formula, space group, case, method, remark, result
TaWN2, P3m1, +2% uniaxial strain along [0001], GGA-PBE, -, "electronic density of states near the Fermi level (within about 0.2 eV) 0.823 states/eV per atom; average vF 2.512 10⁵ m/s; E_strained − E_unstrained 4.804 meV atom⁻¹; σ (uniaxial, tension positive) 6.013 GPa"
Ni2Zn2SbAs, P4mm, -, GGA-PBEsol, -, electronic density of states near the Fermi level (within about 0.2 eV) 0.408 states/eV per atom
Mo2Co2Ni, I4/mmm, -, GGA-PBEsol, -, electronic density of states near the Fermi level (within about 0.2 eV) 1.113 states/eV per atom; spin polarization near EF -54.88 %; maximum atom-resolved spin moment 1.088 μB
Ta2WMo2, Fmmm, +0.8% uniaxial strain along [001], GGA-PBEsol, -, "electronic density of states near the Fermi level (within about 0.2 eV) 0.551 states/eV per atom; E_strained − E_unstrained 0.832 meV atom⁻¹; σ (uniaxial, tension positive) 2.022 GPa"
breithauptite (NiSb), -, -, r2SCAN meta-GGA, -, electronic density of states near the Fermi level (within about 0.2 eV) 0.442 states/eV per atom; average vF 6.623 10⁵ m/s
LiHfZr2, Pmm2, -, PW91, -, electronic density of states near the Fermi level (within about 0.2 eV) 1.230 states/eV per atom; average vF 2.457 10⁵ m/s
Hf2Zr3N5, R-3m, -, PW91, -, electronic density of states near the Fermi level (within about 0.2 eV) 0.339 states/eV per atom
CaZrPd6B, P4mm, -, GGA-PBEsol, doubtful, electronic density of states near the Fermi level (within about 0.2 eV) 0.295 states/eV per atom
Ti3AlC, Pm-3m, -, RPBE, -, electronic density of states near the Fermi level (within about 0.2 eV) 0.572 states/eV per atom
TaWC2, P4/mmm, using the TaNbC2 cell parameters, DFT-LDA, -, electronic density of states near the Fermi level (within about 0.2 eV) 0.430 states/eV per atom; average vF 7.804 10⁵ m/s
ZnMnTe2, P-3m1, -, GGA-PBE, not the ground state, electronic density of states near the Fermi level (within about 0.2 eV) 0.520 states/eV per atom; average vF 4.113 10⁵ m/s; spin polarization near EF 0.63 %; maximum atom-resolved spin moment 4.025 μB
Ag2Cu3InSn2, Pm, -, r2SCAN+D3(BJ), -, electronic density of states near the Fermi level (within about 0.2 eV) 0.325 states/eV per atom
ZrNbNi2, Pm, -, r2SCAN meta-GGA, -, electronic density of states near the Fermi level (within about 0.2 eV) 0.988 states/eV per atom; average vF 1.986 10⁵ m/s
Hf3NbN4, R-3m, ε_biax = -3% in the (0001) plane, GGA-PBE, doubtful, electronic density of states near the Fermi level (within about 0.2 eV) 0.357 states/eV per atom; E_strained − E_unstrained 30.71 meV atom⁻¹
TaVS5, Amm2, -, GGA-PBEsol, -, electronic density of states near the Fermi level (within about 0.2 eV) 0.611 states/eV per atom; spin polarization near EF 29.91 %; maximum atom-resolved spin moment 0.920 μB
PtAu, P4/mmm, -, GGA-PBE, -, electronic density of states near the Fermi level (within about 0.2 eV) 0.812 states/eV per atom; isotropic shear modulus μ (Hill approximation) 32.84 GPa; Young's modulus (Voigt–Reuss–Hill average) 93.11 GPa; elastic stiffness coefficient c11 261.0 GPa; elastic stiffness coefficient c12 145.1 GPa; elastic stiffness coefficient c13 168.5 GPa
ScIrSi3, I4mm, uniaxially strained by +3% along [110], GGA-PBE, -, "electronic density of states near the Fermi level (within about 0.2 eV) 0.313 states/eV per atom; E_strained − E_unstrained 4.107 meV atom⁻¹; σ (uniaxial, tension positive) 2.751 GPa"
Sn3Se4Te2, P-3m1, +1% biaxial strain in the (0001) plane, r2SCAN meta-GGA, "doubtful: the k-mesh, or the interpolation on it, may be too coarse", electronic density of states near the Fermi level (within about 0.2 eV) 0.209 states/eV per atom
hcp Tl, -, -, GGA-PBE, -, "electronic density of states near the Fermi level (within about 0.2 eV) 0.470 states/eV per atom; free-carrier plasma energy averaged over all directions 7.090 eV; basal-plane Drude plasma energy ħω_p 6.568 eV; Drude ħω_p (c-axis component) 8.033 eV; product of resistivity and electron mean free path, averaged over directions 11.82 10⁻¹⁶ Ω m²; (ρλ)_ab 13.79 10⁻¹⁶ Ω m²"
Ti2TaNbRu4, P4/mmm, uniaxially strained by +2% along [110], r2SCAN meta-GGA, doubtful, electronic density of states near the Fermi level (within about 0.2 eV) 0.765 states/eV per atom
HfZr3N4, Cmmm, -, r2SCAN meta-GGA, -, electronic density of states near the Fermi level (within about 0.2 eV) 0.325 states/eV per atom
ZrNbN2, P-6m2, -, GGA-PBE, -, electronic density of states near the Fermi level (within about 0.2 eV) 0.380 states/eV per atom; average vF 4.282 10⁵ m/s
TaMoS4, R3m, -, r2SCAN+rVV10, -, electronic density of states near the Fermi level (within about 0.2 eV) 0.364 states/eV per atom
HfTiV2N4, P2/m, +1% biaxial strain in the (001) plane, GGA-PBE, -, electronic density of states near the Fermi level (within about 0.2 eV) 0.527 states/eV per atom